Calculated properties

formula; space group; system; theory; result
ordered Cd0.2Zn0.8S0.6Te0.4; Imm2; (0 1 0) facet, slab thickness = 8.1 Å; HISS+SOC; theoretical band gap 2.16 eV
Rh3Cu; P-6m2; -; HSE; "mean density of states in a window of roughly ±0.2 eV centred on E_F 0.923 states/eV per atom; Fermi velocity averaged over the Fermi surface 4.623 10⁵ m/s"
K3Mn2O8; R-3m; -; r²SCAN+rVV10; "mean density of states in a window of roughly ±0.4 eV centred on E_F 0.368 states/eV per atom; spin polarization P close to the Fermi level 95.91 %; maximum spin magnetic moment on a single atom 0.455 μ_B"
Lu2SbPO8; P-42m; -; r²SCAN; conduction-band effective mass 0.66 m_0